Simulation summary

r2SCAN gives Al replacing Ga at a screw-type threading dislocation with a c-type Burgers vector in gallium nitride (GaN) (P6$_{3}$mc) ([0001] Burgers vector, [0001] line, energetically preferred core among those found, defect–defect distance along the line 10.4 Å) (remark: this method missed its lab check in Si) a defect–dislocation interaction energy at defect charge q = 0, with attraction counted as positive of 0.08 eV.

r2SCAN predicts that an In atom (neighbours O at 2.09, 2.12, 2.13, 2.18, 2.18 and 2.26 Å; nearest metal Ga at 2.89 Å; 6.94 Å from the defect) at an O vacancy holding one H (charge 0; as H on metal; the missing O was bonded to 2 In and 2 Zn; nearest metals Zn at 1.9 Å, In at 2.1 Å, In at 2.3 Å, Zn at 2.4 Å and Ga at 2.7 Å) in amorphous oxide with a metal composition of In:Ga:Zn = 2:1:2 (remark: not checked against measurements; a learned potential made the glass; it may ionize in a larger cell; this method's Ga and In couplings were 30 to 70% too small in two measured radicals; the isotropic part lacks core polarization; this form is never the stable one in HSE06) has a ¹¹⁵In Fermi contact hyperfine coupling of 65.8 MHz, a smallest-magnitude principal value of the ¹¹⁵In hyperfine tensor of 65.3 MHz, a middle eigenvalue of the In-115 hyperfine matrix (ordered by magnitude) of 65.4 MHz and a ¹¹⁵In A-tensor principal value (largest by absolute value) of 66.6 MHz.

ωB97M-V/SMD//B3LYP-D4 gives the Si-Ge oxidation reaction of Si(GeH$_{3}$)$_{2}$(OH)-GeH$_{3}$ (a molecular model of SiGe) with aqueous peroxyacetic acid (3 extra explicit H2O, [etchant] = 1 M, multistep oxidation pathway) (remark: this method missed its lab check; the change with temperature is unreliable; ωB97M-V's barriers for Ge and SiGe are far above those from measured etch rates) a free energy of activation ΔG$_{act}$ (80 °C, max. rise from reactants or any prior minimum) of 99.5 kJ mol⁻¹ and a base-10 logarithm of the per-bond Eyring rate in s⁻¹ at 80 °C and an etchant concentration of 1 mol L⁻¹ of -1.9.

ωB97M-V//ωB97X-D3(BJ) predicts that the gas-phase dissociative ionization e⁻ + YCl3(OMe2) → YCl3⁺ + Me2O + 2 e⁻ (remark: not checked against measurements) has a 0 K thermochemical threshold energy of 12.03 eV.

rev-vdW-DF2 predicts that the bond scission of adsorbed CF$_{3}$C(O)O that gives CF$_{3}$CO* and O* on ruthenium (0001) (remark: this method missed its lab check) has a barrier height from the adsorbed reactant to the transition state of 0.72 eV.

binary-encounter-Bethe (BEB) theory on Hartree-Fock orbitals with an ωB97M-V threshold gives gaseous SiBr(OMe) (name: bromo(methoxo)silicon) (remark: not checked against measurements) a rate coefficient for ionization by electron impact (Maxwell–Boltzmann distribution, k_BT_e = 2 eV) of 3.6e-16 m³/s, a rate coefficient for ionization by electron impact (Maxwell–Boltzmann distribution, k_BT_e = 3 eV) of 2.8e-15 m³/s, a rate coefficient for ionization by electron impact (Maxwell–Boltzmann distribution, k_BT_e = 5 eV) of 1.7e-14 m³/s and a rate coefficient for ionization by electron impact (Maxwell–Boltzmann distribution, k_BT_e = 10 eV) of 8.4e-14 m³/s.

PBE0-D3(BJ)//ωB97X-D3(BJ) gives the gas-phase dissociative ionization e⁻ + 1,4-C6H4F2 → C6H3F2 (SMILES Fc1[c]cc(F)cc1) + H⁺ + 2 e⁻ (parent molecule: 1,4-difluorobenzene) a 0 K thermochemical threshold energy of 18.41 eV.

scalar-relativistic PBE0 gives an isolated system of one neutral phosphorus atom and one neutral arsenic atom (lowest state found, impact parameter b = 0, vs. E$_{cm}$) (remark: not checked against measurements) a turning-point distance for a collision energy of 1000 eV of 0.4986 Å and a turning-point distance for a collision energy of 3000 eV of 0.3286 Å.